1. amorphous InGaZnO4, Ga atom (bonded to 4 O at 1.84 to 1.88 Å), quenched sample no. 3, free of defects: r2SCAN with semicore states (remark: such values missed their lab check; a learned potential made the glass) quadrupole coupling C_Q of ⁷¹Ga -16.2 MHz
2. amorphous Ga-Zn oxide (Ga:Zn = 5:1), Ga atom (bonded to 5 O; 2.56 Å from the defect) at interstitial H (charge +1; as a hydroxyl; nearest metals Ga at 2.4 Å, Ga at 2.6 Å, Ga at 2.6 Å, Ga at 2.8 Å and Ga at 3.4 Å): HSE06 on r2SCAN geometries (remark: such values missed their lab check; a learned potential made the glass; includes a lasting rearrangement of the glass; the sign means little, as η is near 1) quadrupole coupling C_Q of ⁷¹Ga 18.8 MHz
3. amorphous InGaZnO_x (In/Ga/Zn molar ratio 1/3/2), Ga atom (bonded to 4 O; 2.47 Å from the defect) at an O vacancy holding two H (charge +2; as one H on metal and a hydroxyl; the missing O was bonded to 2 In, 1 Ga and 1 Zn; nearest metals Ga at 1.7 Å, In at 2.2 Å, Zn at 2.6 Å, In at 2.7 Å and Ga at 3.7 Å): HSE06 on r2SCAN geometries (remark: such values missed their lab check; a learned potential made the glass) quadrupole coupling C_Q of ⁷¹Ga 38.5 MHz
4. amorphous Ga2O3, Ga atom (bonded to 5 O at 1.91 to 1.99 Å), defect-free, quenched sample 2: HSE06 on r2SCAN geometries (remark: such values missed their lab check; a learned potential made the glass) quadrupole coupling C_Q of ⁷¹Ga 17.0 MHz
5. amorphous InGaZnO_x (In/Ga/Zn molar ratio 1/2/1), Ga atom (bonded to 4 O; 3.77 Å from the defect) at an O vacancy (charge +2; the missing O was bonded to 2 Ga and 1 Zn; nearest metals Zn at 2.2 Å, Ga at 2.3 Å, Ga at 2.3 Å, Ga at 3.0 Å and Ga at 3.2 Å): r2SCAN (remark: such values missed their lab check; a learned potential made the glass; the sign means little, as η is near 1) quadrupole coupling C_Q of ⁷¹Ga 7.3 MHz, field-gradient asymmetry η 0.97
6. amorphous In-Ga-Zn oxide (In:Ga:Zn = 1:3:6), Ga atom (bonded to 4 O; 3.78 Å from the defect) at an O vacancy holding one H (charge -1; as H on metal; the missing O was bonded to 1 Ga and 2 Zn; nearest metals Ga at 1.5 Å, Zn at 1.7 Å, Zn at 1.8 Å, Zn at 2.7 Å and Ga at 3.3 Å): LAK on r2SCAN geometries (remark: such values missed their lab check; a learned potential made the glass; metals trap two of the electrons, and in HSE06 such forms are almost never as stable as charge +1) quadrupole coupling C_Q of ⁷¹Ga -7.8 MHz
7. amorphous In-Ga-Zn oxide (In:Ga:Zn = 2:2:1), Ga atom (bonded to 5 O; 2.55 Å from the defect) at interstitial H (charge +1; as a hydroxyl; nearest metals Ga at 2.3 Å, Ga at 2.5 Å, Ga at 2.5 Å, In at 2.6 Å and Zn at 3.0 Å): r2SCAN (remark: such values missed their lab check; a learned potential made the glass; the sign means little, as η is near 1) quadrupole coupling C_Q of ⁷¹Ga 8.9 MHz, field-gradient asymmetry η 0.98
8. a-In-Ga-O (cation ratio In:Ga = 1:5), Ga atom (bonded to 4 O; 3.94 Å from the defect) at interstitial H (charge -1; as H on metal; nearest metals Ga at 1.6 Å, In at 2.5 Å, Ga at 3.0 Å, Ga at 3.2 Å and Ga at 3.5 Å): r2SCAN (remark: such values missed their lab check; a learned potential made the glass; usually not the lowest form at this charge; the sign means little, as η is near 1) quadrupole coupling C_Q of ⁷¹Ga 14.6 MHz, field-gradient asymmetry η 0.93